DFT results

Q: What does DFT-PBEsol give for MgSc4Al5(101) surface in P4/mmm (film 12.5 angstroms in thickness)?
A: The γ_surf is 1.5 J/m².

Task: estimate the DFT-r2SCAN result for Mn3Ru2CoAs3(010) surface in Amm2 (film 16.5 angstroms in thickness).
Answer: γ_surf 1.5 J/m²

Q: What does DFT-r2SCAN give for a neutral Ta-on-Al antisite defect (TaAl) in TaCu2Al in P4mm (32-atom supercell)?
A: The N(E) within ~0.4 eV of E_F is 0.386 states/eV per atom.

Task: estimate the DFT-PBEsol result for Ti10Sn7(10-11) surface in P-31m (film 8.7 angstroms in thickness).
Answer: γ_surf 1.5 J/m²

Q: What does N12 give for the (110) surface of Mo2C in Pnnm (10.4 Å film)?
A: The N(E) within ~0.2 eV of E_F is 0.665 states/eV per atom.

Task: estimate the HSE12s result for CoRh4 in I4/m.
Answer: calculated VBM–CBM gap 0.0 eV

Q: What does AK13 give for a substitutional Hg impurity at the Ga site (HgGa) (site 2 of 2) in MnGa2S2Se2 in P1 (1-in-10 replacement)?
A: The net spin magnetization integrated over the cell is 24 Bohr magnetons and the max. atomic spin moment m_s is 4.474 Bohr magnetons.

Task: estimate the DFT-HSE06 result for a (100)-oriented film of W5Mo4 (thickness ≈ 9 Å).
Answer: N(E) within ~0.2 eV of E_F 0.805 states/eV per atom